DFT results

| formula | space group | system | theory | remark | result |
|---|---|---|---|---|---|
| Mn2ScYCSi2 | Cm | - | GGA-PBEsol | - | density of states within about 0.2 eV of the Fermi level 0.627 states/eV per atom; spin polarisation near the Fermi level 13.40 %; shear modulus (Hill average) 73.80 GPa; Young's modulus (Hill average) 189.6 GPa; largest spin moment on one atom 0.743 μB; Poisson's ratio (Hill average) 0.284 |
| RhWNb14 | Cmmm | neutral He(i) defect, 32-atom simulation cell, with respect to the elemental phases | optPBE-vdW | doubtful: it includes the strain energy of another functional's geometry | formation energy 3.53 eV |
| kesterite-type SnZnCu2Se4 | - | rhenium substitutional on tin, 1 in 5 | r²SCAN | - | lattice constant a 5.672 Å; lattice constant c 11.34 Å; mean distance from the doped site to its 4 nearest neighbours 2.394 Å; change in volume per atom -1.284 % |
| KTeOF3 | P21 | In(Te) defect, x_In = 12.5% | GGA-PBEsol | - | net spin moment of the cell 1 μB; largest spin moment on one atom 0.853 μB |